| formula | method | remark | harmonic free energy of adsorption at 10 Pa (200 °C) [eV] | harmonic free energy of adsorption at 10 Pa (300 °C) [eV] | harmonic free energy of adsorption at 10 Pa (400 °C) [eV] |
|---|---|---|---|---|---|
| SiF4 adsorbed on Mo(110) | r2SCAN+rVV10//rev-vdW-DF2 | the same calculation in rev-vdW-DF2 missed its lab check on binding energies | 0.75 | 0.95 | 1.16 |
| MoOBr(ads) on Si-terminated MoSi2(112), tetragonal phase | optB88-vdW//rev-vdW-DF2 | the same calculation in rev-vdW-DF2 missed its lab check on binding energies | -4.17 | -3.87 | -3.58 |